Crystal & Space group & Method & Spectral position of the reflectivity minimum [nm] & Reflectivity at the dip wavelength [%] \\
\hline
Sc5MgPd6 & No. 71 & r²SCAN & 400 & 25 \\
NbCo2Zn & No. 123 & r²SCAN & 420 & 50 \\
La6Si2Te3S & No. 12 & r2SCAN+rVV10 & 620 & 28 \\
Y3Pt3Al & No. 63 & r²SCAN & 400 & 32 \\
TaCo9Al2 & No. 123 & r²SCAN & 490 & 51 \\
TiRuRhZn & No. 216 & r²SCAN & 580 & 49 \\
HfTiCuZn & No. 216 & r²SCAN & 500 & 40 \\
La4IrPtSe2 & No. 10 & r2SCAN+rVV10 & 630 & 21 \\
CaMgAu2Al2 & No. 164 & r²SCAN & 490 & 44 \\
CoNi2CuN & P4/mmm & r²SCAN & 440 & 33 \\
DyNiAl & No. 189 & r²SCAN & 720 & 49 \\
Sc3TiIr4 & No. 123 & r²SCAN & 490 & 43 \\